Simulation summary

formula & space group & theory & result \\
\hline
Ru3Rh2Pt & C2/m & DFT-r2SCAN & closest Ru–Ru contact distance 2.62 Å; first-neighbor distance r(Ru–Rh) 2.66 Å; closest Rh–Rh contact distance 2.67 Å; first-neighbor distance r(Rh–Pt) 2.69 Å \\
Ga$_{3}$Zn$_{4}$NiCa$_{2}$ & P$\bar{4}$m2, #115 & DFT-r2SCAN & mean net atomic charge of Ca from Bader analysis 1.40 e; mean net atomic charge of Ni from Bader analysis -0.43 e; mean net atomic charge of Zn from Bader analysis -0.26 e; mean net atomic charge of Ga from Bader analysis -0.45 e \\
Ag$_{5}$Mg$_{5}$La$_{2}$ & Pmmm, #47 & DFT-r2SCAN & mean net atomic charge of La from Bader analysis 1.35 e; mean net atomic charge of Mg from Bader analysis 1.20 e; mean net atomic charge of Ag from Bader analysis -1.74 e \\
NiSrSb & P6$_{3}$/mmc, #194 & r2SCAN+rVV10 & first-neighbor distance r(Ni–Sb) 2.50 Å; first-neighbor distance r(Sr–Ni) 3.40 Å \\
CoFe$_{3}$P$_{2}$ & Pmc2$_{1}$, #26 & DFT-r2SCAN & magnetic moment at the Co site 1.33 μ_B \\
Pt$_{2}$CoLa$_{6}$Br$_{3}$ & C2/m, #12 & r2SCAN+rVV10 & mean net atomic charge of La from Bader analysis 1.39 e; mean net atomic charge of Co from Bader analysis -1.79 e; mean net atomic charge of Pt from Bader analysis -1.99 e; mean net atomic charge of Br from Bader analysis -0.86 e \\
SmFe4Al8 & I4/mmm & DFT-r2SCAN & elastic stiffness C11 269 GPa; elastic stiffness C12 28.2 GPa; elastic stiffness C13 42.8 GPa; elastic stiffness C33 259 GPa; elastic stiffness C44 69.7 GPa; elastic stiffness C66 76.4 GPa \\
Ba2BiZnS5 & Cmc21 & r2SCAN+rVV10 & heat of formation -1.4 eV per atom \\
pentamagnesium digallide & Ibam, #72 & DFT-r2SCAN & real part of the relative permittivity at 633 nm -26; dielectric loss factor ε″ at 633 nm wavelength 41 \\
CdSr$_{2}$P$_{2}$ & Cmc2$_{1}$, #36 & r2SCAN+rVV10 & first-neighbor distance r(Cd–P) 2.61 Å; first-neighbor distance r(Sr–P) 2.98 Å \\
CaGe & Cmcm & DFT-r2SCAN & Im ε$_{inter}$ at ħω = 0.5 eV 8.7; Im ε$_{inter}$ at ħω = 0.75 eV 10; Im ε$_{inter}$ at ħω = 1 eV 8.1; Im ε$_{inter}$ at ħω = 1.25 eV 4.5; Im ε$_{inter}$ at ħω = 1.5 eV 4.3; Im ε$_{inter}$ at ħω = 2 eV 12 \\
Al$_{4}$InAu$_{3}$Ba$_{2}$ & P$\bar{4}$m2, #115 & DFT-r2SCAN & spectral extent of optical hyperbolicity 0.00 eV; average interband contribution to Im(ε) in the 800–2500 nm range 31 \\